{"compound": "product complex of the gas-phase ligand exchange Sb(N(CH3)2)3 + SiH2Cl2 → Sb(N(CH3)2)2Cl + SiH2ClN(CH3)2", "system": "singlet state", "method": "r²SCAN-D4//ωB97X-D3(BJ)", "remark": "not checked against measurements", "relative enthalpy ΔH at 298 K (isolated reactants taken as zero) [kJ mol⁻¹]": -82.1}
{"compound": "pristine (100) face of TiN", "system": "ordered monolayer of the thiol C12H23F3S (R-SH → RS* + ½ H2, R = 12,12,12-trifluorododecyl), 4.48 molecules/nm², 2 per cell", "method": "rev-vdW-DF2", "number of gauche torsions along the tails, Ng [per cell]": 0, "average number of bonds to the surface [per molecule]": 2, "mean bonding distance between sulfur in the molecule and titanium in the surface [Å]": 2.62}